DFT results

Formula	Symmetry	Case	Theory	Remark	Result	lab value
BiAsO3	P21/c	-	an optimally tuned hybrid with spin-orbit coupling	-	computed band gap 3.7 eV	-
Ca4LaBiTa2O12	P21	-	DFT-r2SCAN	-	energy of formation -3.1 eV per atom	-
BiInP2S6	R3	-	DFT-r2SCAN	-	net moment 0.0 μB per atom	-
stibnite antimony(III) sulfide(100) surface	-	-	r2SCAN+rVV10	-	surface energy 0.2 J/m²	-
Sn2PSe(10-14) surface	R-3m	-	DFT-r2SCAN	-	surface energy 0.3 J/m²	-
BePdSe2	P42/mmc	-	DFT-HSE06	-	computed band gap 1.1 eV	-
MgMnS2	Pmn21	(102) surface	r2SCAN+rVV10	-	surface energy 0.7 J/m²	-
Cr2AlSi3	P4mm	-	DFT-r2SCAN	-	volume 12 Å³ per atom	-
Au3ScO6	C2/m	temperature: 300	Boltzmann equation in PET-MAD, on a structure that the potential relaxed and DFT didn't	-	mean lattice thermal conductivity at 300 K by the Boltzmann equation in a learned potential 4.39 W/(m K); lattice thermal conductivity in its best direction at 300 K by the Boltzmann equation in a learned potential 6.81 W/(m K); lattice thermal conductivity in its worst direction at 300 K by the Boltzmann equation in a learned potential 1.98 W/(m K); ratio of the best direction's lattice thermal conductivity to the worst's at 300 K by the Boltzmann equation in a learned potential 3.43; mean lattice thermal conductivity with one isotope of each element at 300 K by the Boltzmann equation in a learned potential 4.40 W/(m K); mean width of the phonons, as a share of their frequency, at 300 K by the Boltzmann equation in a learned potential 2.81 %	-
PbTe3	P4/mmm	-	r2SCAN+rVV10	-	energy of formation -0.2 eV per atom	-
LiIn3AlAs3Se2	Imm2	-	r2SCAN+rVV10	-	energy of formation -0.7 eV per atom	-
actinium(III) oxide (Ac2O3)	P-3m1	temperature: 300	Boltzmann equation in r2SCAN	-	mean lattice thermal conductivity at 300 K by the Boltzmann equation in r2SCAN 3.65 W/(m K); lattice thermal conductivity in r2SCAN at 300 K in the worst direction 3.40 W/(m K); ratio of the best direction's lattice thermal conductivity to the worst's at 300 K by the Boltzmann equation in r2SCAN 1.13; mean width of the phonons, as a share of their frequency, at 300 K by the Boltzmann equation in r2SCAN 3.50 %; share of the lattice thermal conductivity that is tunnelling between modes at 300 K by the Boltzmann equation in r2SCAN 5.00 %	-
V4CrC4	I4/m	-	DFT-r2SCAN	-	shear modulus 170 GPa; Young's modulus 407 GPa	-
Ca2Zn17	R-3m	-	DFT-r2SCAN	-	mean ε2 of the transitions between bands from 800 to 2500 nm 57.0; mean absorption of a small sphere in water from 700 to 1350 nm 3.7 μm² per μm³; mean absorption of a small sphere in water from 400 to 700 nm 9.8 μm² per μm³	-
silicon dioxide (SiO2)	C2	-	r2SCAN, of the electrons alone, at long wavelengths	-	birefringence 0.003; refractive index 1.468	SiO2 (amorphous, fused quartz): refractive index 1.46 (visible); SiO2 (quartz, P3121): size of the birefringence 0.009 (approximate value)
Na2CeNiO4	P4122	-	r2SCAN+U	-	shear modulus 50 GPa; Young's modulus 129 GPa	-
Mg3BeS4	Pmn21	-	DFT-r2SCAN	-	volume 20 Å³ per atom	-
Nb6NiSn	Pm-3	-	DFT-r2SCAN	-	net moment 0.3 μB per atom	-
TlPb6BiNiSi6O21	R32	-	DFT-r2SCAN	without scattering by spins	lattice thermal conductivity along a at 300 K by the Boltzmann equation in r2SCAN 0.61 W/(m K); lattice thermal conductivity along b at 300 K by the Boltzmann equation in r2SCAN 0.61 W/(m K); lattice thermal conductivity along c at 300 K by the Boltzmann equation in r2SCAN 0.86 W/(m K); mean lattice thermal conductivity with one isotope of each element at 300 K by the Boltzmann equation in r2SCAN 0.69 W/(m K); lattice thermal conductivity in its best direction at 300 K by the Boltzmann equation in r2SCAN 0.86 W/(m K)	-
ZrSnO4	Cmmm	-	DFT-PBEsol	-	volume 12 Å³ per atom	-
TlCu3In6SiTe13	P1	(110) surface	r2SCAN+rVV10	may be polar	surface energy 0.5 J/m²	-
MgMo2O7	P21/c	-	r2SCAN+U	-	bulk modulus 33 GPa	-
Pd5GaAs(113) surface	P4/mmm	-	DFT-r2SCAN	-	surface energy 1.4 J/m²	-
Cs15RbSn8Br12Cl36	Pmm2	temperature: 300	DFT-r2SCAN	-	share of the heat-carrying phonons' scattering that is by four-phonon collisions at 300 K by the Boltzmann equation in r2SCAN 21.3 %; free path beyond which half of the heat is carried at 300 K by the Boltzmann equation in r2SCAN 7.7 nm	-
Na2CuAs	Cmcm	-	DFT-r2SCAN	-	density 3.70 g/cm³; energy above competing phases -30 meV/atom; cohesive energy 2.70 eV/atom	-
KCuTe2Se2	P212121	-	DFT-HSE06	-	computed least direct gap 1.47 eV; computed band gap with spin-orbit coupling 1.34 eV	-
NiPb2	P42/mnm	-	DFT-r2SCAN	-	ratio of the second-greatest to the greatest of the three principal plasma energies 0.91; share of sunlight that a flat surface absorbs 35 %; transmittance of daylight through a film 10 nm thick 15 %; plasmonic quality −ε1/ε2 at 633 nm 0.22; reflectance at 633 nm 62 %; contrast of the reflectance between polarisations at 633 nm 6 points	-
SrZnO2	P3m1	-	HSE06 with spin-orbit coupling where it matters, over all directions	-	mean electron mass 0.35 electron masses	-
Y4Cu2O7	C2/m	(110) surface	r2SCAN+U	-	ionization potential 5.4 eV	-
Al2Sn2O7	Fd-3m	-	DFT-r2SCAN	-	volume 10 Å³ per atom	-
Zn(OH)2·H2O	P1	(01-1) surface	DFT-r2SCAN	-	surface energy 0.3 J/m²	-
Ru2MnGe(111) surface	Fm-3m	-	DFT-r2SCAN	-	work function 4.7 eV	-